Simulation summary

isolated slab of 6 cation layers cleaved from bulk brookite TiO2 parallel to (010), reference cell for hkl: 9.2 × 5.4 × 5.1 Å, adsorbate loading per face: 2 HF per 47 Å²; LDA on r²SCAN+rVV10 geometries (remark: not checked against measurements); surface energy γ (mean of both faces, relative to the crystal and free HF at 0 K): 0.03 J/m^2; average adsorption energy E_ads per HF molecule, referenced to the clean slab (negative if favourable): -1.708 eV
a free-standing (100) film of 6 cation layers cut from polar orthorhombic (Pca21) ZrO2, polar axis c, bare; r²SCAN on r²SCAN+rVV10 geometries (remark: not checked against measurements; it may have no barrier to the lower form; only metastable); surface energy γ (mean of both faces): 1.50 J/m^2; relative energy ΔE referenced to monoclinic P21/c bulk: 452.9 meV per cation; unsigned vacuum potential jump ΔV_vac between opposite faces: 0.00 eV
substrate-free GeO2 film (tetragonal rutile, P42/mnm) with (001) orientation and 10 layers of cations, 2×2 supercell, 4 HF adsorbed on each surface per 78 Å² cell; PBEsol on r²SCAN+rVV10 geometries (remark: not checked against measurements); surface energy γ (mean of both faces, relative to the crystal and free HF at 0 K): 0.38 J/m^2; formation energy from bulk rutile (P42/mnm) and free HF molecules at 0 K: 91.2 meV per cation; average adsorption energy E_ads per HF molecule, referenced to the clean slab (negative if favourable): -2.153 eV
freestanding 6-cation-layer (001) slab cleaved from bulk C2/m β-Ga2O3, (2×1) cell, 1 × (O replaced by 2 Cl) on each face per 37 Å² cell, indexed on a 12.2 × 3.0 × 5.8 Å cell; r²SCAN+rVV10 (remark: not checked against measurements); surface energy γ (mean of both faces, relative to the crystal and free HCl and H2O at 0 K): 0.79 J/m^2; energy relative to the bulk β (C2/m) phase and free HCl and H2O at 0 K: 152.5 meV per cation; ionisation energy minus that of the adsorbate-free film (taken from the bulk valence band edge, mean of both sides): -1.22 eV
a free-standing (001) film of 6 cation layers cut from tetragonal (P42/nmc) Hf0.5Zr0.5O2, indexed on a 3.6 × 3.6 × 5.2 Å cell, Hf and Zr in alternate planes, with 1 × (O replaced by NH) on each face per 26 Å² cell; HSE06 on r²SCAN+rVV10 geometries (remark: not checked against measurements; it may have no barrier to the lower form; only metastable); surface energy γ (mean of both faces, relative to the crystal and free NH3 and H2O at 0 K): 1.92 J/m^2; relative energy (references: monoclinic P21/c bulk, free NH3 and free H2O, 0 K): 637.1 meV per cation
iridium in Fm-3m, (650) face, vicinal to (110), no surface reconstruction; r²SCAN+rVV10 on rescaled PBEsol geometries (remark: not checked against measurements); surface energy γ: 3.59 J/m^2
substrate-free alpha-Al2O3 film (R-3c corundum) with (10-10) orientation and 12 layers of cations, indices based on a 4.8 × 4.8 × 13.0 Å unit cell, Cl substituted for 2 O per 62 Å² on each face, 2 Cl per O removed; PBEsol on r²SCAN+rVV10 geometries (remark: not checked against measurements); surface energy γ (mean of both faces, relative to the crystal and free HCl and H2O at 0 K): 1.43 J/m^2; energy above bulk α (corundum, R-3c) plus free HCl and H2O at 0 K: 229.2 meV per cation; substitution energy per O replaced with 2 Cl, relative to the clean slab, with HCl as reactant and H2O as by-product (negative if exothermic): -1.660 eV; unsigned vacuum potential jump ΔV_vac between opposite faces: 0.00 eV
a free-standing (011) film of 3 cation layers cut from non-polar orthorhombic (Pbcn) HfO2, indexed on a 4.9 × 5.7 × 5.2 Å cell, bare; r²SCAN+rVV10 (remark: not checked against measurements; it may have no barrier to the lower form; only metastable); surface energy γ (mean of both faces): 2.22 J/m^2; relative energy ΔE referenced to monoclinic P21/c bulk: 1870.3 meV per cation; excess energy over the most stable geometry identified for the same slab: 318 meV per cation; unsigned vacuum potential jump ΔV_vac between opposite faces: 0.14 eV
Co in Fm-3m, (100) surface, unreconstructed; DFT-PBEsol (remark: not checked against measurements); surface energy γ: 2.94 J/m^2; vs expt.: Co (Fm-3m): mean surface energy 2.282 J/m² (high temperature, near melting point)
substrate-free cubic CeO2 film (Fm-3m fluorite phase, (100) orientation, 6 cation layers), pristine surfaces, ε_biaxial = +2%; PBEsol on r²SCAN+rVV10 geometries (remark: not checked against measurements); surface energy γ (mean of both faces, relative to the equally strained crystal): 1.60 J/m^2; energy relative to the bulk cubic (fluorite, Fm-3m) phase without strain: 567.7 meV per cation; energy of the equally strained crystal that it was cut from relative to the bulk cubic (fluorite, Fm-3m) phase without strain: 56.0 meV per cation; unsigned vacuum potential jump ΔV_vac between opposite faces: 0.00 eV
tungsten disilicide, (4 3 -1) free surface, C11b-type, unreconstructed (110)-vicinal step, edge termination ranked 2nd in PBEsol energy at mid-range chemical potentials (halfway between the pure-element limits), lowest-coordinated site Si with CN = 5, +1 Si per step period vs. crystal plus terraces; DFT-PBEsol (remark: not checked against measurements); surface energy γ (chemical potentials midway between the pure elements' limits): 2.65 J/m^2